We ran DFT-r2SCAN on Ti2CrMn5B2 [P4/mbm] and found that its density of states at the Fermi level is 0.50 per eV per atom.
When Fe₂Ti₃Hf₂ [C2/m] is calculated with DFT-r2SCAN, the density of states at the Fermi level is 0.99 per eV per atom.
When SrGa [Pnma] is calculated with DFT-r2SCAN, the density of states at the Fermi level is 0.74 per eV per atom.
We ran DFT-r2SCAN on InLaGe [Cmcm] and found that its density of states at the Fermi level is 0.36 per eV per atom.
When Sc₃TeSe [P2₁/m] is calculated with DFT-r2SCAN, the density of states at the Fermi level is 0.60 per eV per atom.
When Mg₂La₂Sb₃ [C2/m] is calculated with r2SCAN+rVV10, the density of states at the Fermi level is 0.59 per eV per atom.
We ran DFT-r2SCAN on CuNi₁₂Sb₃ [P4/mmm] and found that its density of states at the Fermi level is 0.40 per eV per atom.
We ran DFT-r2SCAN on Rh₅WSc₂B₂ [P4/mbm] and found that its density of states at the Fermi level is 0.58 per eV per atom.
We ran r2SCAN+rVV10 on Ag₄Sr₂GeSb₃ [P-4m2] and found that its density of states at the Fermi level is 0.24 per eV per atom.
We ran DFT-r2SCAN on Co₂Zr₃Hf [Fmm2] and found that its density of states at the Fermi level is 0.79 per eV per atom.
We ran DFT-r2SCAN on InCo₂Sc₈ [C2/m] and found that its density of states at the Fermi level is 0.78 per eV per atom.
When Pt₂Zr₃Sc [Pmc2₁] is calculated with DFT-r2SCAN, the density of states at the Fermi level is 0.48 per eV per atom.